First-principles data

half-Heusler HfCoSb (F-43m), missing Hf atom (V(Hf)) by r²SCAN with HSE06 band edges => double acceptor level (1-/2-) above E_v 1.11 eV, double acceptor level (1-/2-) below E_c 0.36 eV, triple acceptor level (2-/3-) above E_v 1.14 eV, triple acceptor level (2-/3-) below E_c 0.34 eV, transition level (3-/4-) above E_v 1.28 eV, transition level (3-/4-) below E_c 0.19 eV
SnNb5Se8 (C2/m), (31-3) facet, terminated by Nb (out of NbSe2), with Se, Se, 2 Se (out of NbSe2) and SnNb3 beneath by DFT-r2SCAN => Nb surface-atom displacement along the outward normal, referenced to the slab center -0.38 Å
orthorhombic SrSnO3 (Pnma), Sn self-interstitial (Sn(i)) by DFT-HSE06 (remark: further charges may be stable) => transition level (4+/2+) above E_v 2.20 eV, transition level (4+/2+) below E_c 1.34 eV, double donor level (2+/1+) above E_v 3.46 eV, double donor level (2+/1+) below E_c 0.08 eV, donor level (1+/0) above E_v 3.51 eV, donor level (1+/0) below E_c 0.02 eV
AgCd2InSe4 (I-42m), (110) facet, Cd2Se2-terminated, with AgInSe2 beneath, from the bulk band edges by r²SCAN+rVV10 => electron affinity χ 5.2 eV
CsMgH3 (R-3m), (10-14) facet, terminated by half a plane of Mg2H2, with 2 H beneath, from the bulk band edges by DFT-r2SCAN => VBM depth below vacuum 5.0 eV
C15 HfFe2, (110) facet, terminated by half a plane of Fe, with HfFe beneath by DFT-r2SCAN => atom-projected moment m of the Fe atoms closest to the surface 2.90 Bohr magnetons, atom-projected moment m of the Hf atoms closest to the surface 0.56 Bohr magnetons
C12H24Br2FeN24O6 (P-1), (101) facet, terminated by N (out of 4 N), with H (out of HN2), C, N (out of HNBr) and H beneath, from the bulk band edges by DFT-HSE06 => VBM depth below vacuum 5.6 eV
Bi14Mo5O36 (C2), interstitial H (H(i)), defect formation energy minimized over growth conditions by r²SCAN with HSE06 band edges (remark: further charges may be stable) => formation energy with the Fermi level at midgap 0.29 eV